compound & system & theory & remark & result \\
\hline
gaseous Ni(OAc) & name: (acetato)nickel & ωB97M-V//ωB97X-D3(BJ) & not checked against measurements & IP_vert 8.13 eV; ionization energy (adiabatic) 7.94 eV \\
gaseous MoCp(CO)(NO) & name: carbonyl(cyclopentadienyl)(nitrosyl)molybdenum & B2GP-PLYP-D3(BJ)//ωB97X-D3(BJ) & not checked against measurements; the double hybrid and the other functionals disagree; spin-contaminated & IP_vert 8.08 eV; ionization energy (adiabatic) 7.91 eV \\
gaseous PbS & name: lead monosulfide & ωB97M-V//ωB97X-D3(BJ) & not checked against measurements & IP_vert 8.97 eV; ionization energy (adiabatic) 8.70 eV; EA_vert 1.00 eV; adiabatic electron affinity 1.13 eV; anion VDE 1.20 eV \\
gaseous Cu(C2H4) & name: (ethylene)copper & ωB97M-V//ωB97X-D3(BJ) & not checked against measurements & IP_vert 6.20 eV; ionization energy (adiabatic) 5.81 eV; EA_vert 0.36 eV; adiabatic electron affinity (AEA) with the anion as a loose complex of fragments 0.98 eV; VDE (fragmented anion, loosely held together) 1.19 eV \\
gaseous TiF2(NH3) & name: amminedifluorotitanium & PBE0-D3(BJ)//ωB97X-D3(BJ) & not checked against measurements & IP_vert 6.76 eV; ionization energy (adiabatic) 6.46 eV; EA_vert 0.29 eV; adiabatic electron affinity 0.37 eV; anion VDE 0.38 eV \\
gaseous AlMe(NMe2) & name: (dimethylamido)(methyl)aluminium & r2SCAN-D4//ωB97X-D3(BJ) & not checked against measurements & IP_vert 7.24 eV; ionization energy (adiabatic) 6.39 eV; EA_vert 0.52 eV; adiabatic electron affinity 0.85 eV; anion VDE 1.08 eV \\
gaseous AlH2(iPr) & name: dihydrido(isopropyl)aluminium & ωB97M-V//ωB97X-D3(BJ) & - & IP_vert 9.37 eV; ionization energy (adiabatic) 8.38 eV \\
gaseous BH2(iPr) & name: isopropylborane & ωB97M-V//ωB97X-D3(BJ) & - & IP_vert 10.72 eV; ionization energy (adiabatic) 9.51 eV \\
gaseous NiHF & name: fluorohydridonickel & ωB97M-V//ωB97X-D3(BJ) & not checked against measurements; not a one-electron transition, so may not be a spectrum's first strong band & IP_vert 11.67 eV \\
gaseous ZnH & name: zinc monohydride & B2GP-PLYP-D3(BJ)//ωB97X-D3(BJ) & not checked against measurements & IP_vert 7.91 eV; ionization energy (adiabatic) 7.87 eV; EA_vert 0.63 eV; adiabatic electron affinity 0.72 eV; anion VDE 0.83 eV \\
gaseous MnCp & name: (cyclopentadienyl)manganese & B2GP-PLYP-D3(BJ)//ωB97X-D3(BJ) & - & IP_vert 6.90 eV \\
gaseous HfCl2(OMe)2 & name: dichlorodimethoxohafnium & PBE0-D3(BJ)//ωB97X-D3(BJ) & not checked against measurements & IP_vert 10.19 eV; ionization energy (adiabatic) 9.90 eV; adiabatic electron affinity 0.13 eV; anion VDE 1.92 eV \\
gaseous EtCHO & name: propanal & B2GP-PLYP-D3(BJ)//ωB97X-D3(BJ) & - & IP_vert 10.11 eV; ionization energy (adiabatic) 9.95 eV \\
gaseous Mo(CO)2(CNMe) & name: dicarbonyl(methyl isocyanide)molybdenum & r2SCAN-D4//ωB97X-D3(BJ) & - & IP_vert 7.10 eV \\
gaseous AlH2(NHtBu) & name: (tert-butylamido)dihydridoaluminium & PBE0-D3(BJ)//ωB97X-D3(BJ) & - & IP_vert 8.72 eV \\
gaseous PS2 & name: phosphorus disulfide & r2SCAN-D4//ωB97X-D3(BJ) & not checked against measurements & IP_vert 9.31 eV; AIE (cation rearranges) 8.76 eV; EA_vert 2.35 eV; adiabatic electron affinity 2.87 eV; anion VDE 3.11 eV \\
gaseous SnCl4(NHMe2) & name: tetrachloro(dimethylamine)tin & B2GP-PLYP-D3(BJ)//ωB97X-D3(BJ) & not checked against measurements & IP_vert 10.71 eV; ionization energy (adiabatic, cation in loosely held pieces) 8.65 eV; EA_vert 0.88 eV; adiabatic electron affinity 2.09 eV; anion VDE 3.11 eV \\
gaseous ZrF3(NMe2) & name: (dimethylamido)trifluorozirconium & PBE0-D3(BJ)//ωB97X-D3(BJ) & not checked against measurements & IP_vert 9.00 eV; ionization energy (adiabatic) 8.36 eV; adiabatic electron affinity 0.20 eV; anion VDE 1.49 eV \\
gaseous SnH2(OH)2 & name: dihydridodihydroxotin & B2GP-PLYP-D3(BJ)//ωB97X-D3(BJ) & not checked against measurements & IP_vert 11.12 eV; ionization energy (adiabatic) 10.20 eV; adiabatic electron affinity 0.15 eV; anion VDE 1.64 eV \\
gaseous IrCl & name: iridium monochloride & CCSD(T)//ωB97X-D3(BJ) & not checked against measurements; not a one-electron transition, so may not be a spectrum's first strong band & IP_vert 9.08 eV \\
gaseous CN & name: cyano radical & ωB97M-V//ωB97X-D3(BJ) & not checked against measurements & IP_vert 14.06 eV; EA_vert 4.18 eV; anion VDE 4.19 eV \\
gaseous BMe3(NCMe) & name: (acetonitrile)trimethylboron & ωB97M-V//ωB97X-D3(BJ) & not checked against measurements & IP_vert 9.26 eV; ionization energy (adiabatic) 8.13 eV; adiabatic electron affinity 0.23 eV; anion VDE 1.70 eV \\
gaseous YCl2(OMe) & name: dichloro(methoxo)yttrium & CCSD(T)//ωB97X-D3(BJ) & not checked against measurements & IP_vert 10.74 eV; ionization energy (adiabatic) 9.94 eV; EA_vert 0.94 eV; adiabatic electron affinity 1.12 eV; anion VDE 1.33 eV \\
gaseous Ir(CO)(CNMe) & name: carbonyl(methyl isocyanide)iridium & r2SCAN-D4//ωB97X-D3(BJ) & not checked against measurements & IP_vert 7.49 eV; adiabatic electron affinity 1.73 eV; anion VDE 2.47 eV \\